formula	space group	theory	result
rubidium beryllium phosphide RbBeP	Pnma	r2SCAN+rVV10 shifted to the HSE06 gap	na(589 nm) 2.30; nb(589 nm) 2.78; n (E ∥ c, λ = 589 nm) 2.48
Ba4AgBi8	Pmm2	r2SCAN+rVV10	density of states at the Fermi energy 0.30 per eV per atom
RhGeTe4	C2/m	r2SCAN+rVV10	shear modulus G 23.1 GPa; E-modulus 61.0 GPa; Poisson's ratio 0.32; theoretical density 7.43 g/cm3; bulk modulus of elasticity 51.8 GPa; universal anisotropy 2.5
cesium scandium molybdenum oxide CsScMo2O8	P-3m1	DFT-r2SCAN	K/G 1.55; longitudinal elastic wave velocity (vl) 3.99 km s⁻¹; vt 2.35 km s⁻¹; vm 2.61 km s⁻¹; Debye characteristic temperature 286 K; minimum lattice thermal conductivity 0.66 W/mK
francium mercury fluoride FrHgF5	Imma	DFT-r2SCAN	magnetic moment 0.01 μB per atom
Y3SbP2	P-3m1	DFT-r2SCAN	bare Drude plasma energy 2.42 eV; smallest eigenvalue of the unscreened plasma frequency tensor 2.02 eV; lowest volume plasmon energy Ep 15.85 eV; opaque-surface solar absorptance α_sol 63 %; T_vis of a 10 nm film 34 %; bandwidth of hyperbolic dispersion 0.00 eV
Sc2PtSi2	P4/mbm	DFT-HSE06	calculated bandgap energy 0.00 eV
tin bismuth antimonide Sn5BiSb4	I4/mmm	r2SCAN+rVV10	reflectivity (450 nm) 87 %; reflectivity (550 nm) 86 %; reflectivity (633 nm) 86 %; reflectivity (650 nm) 86 %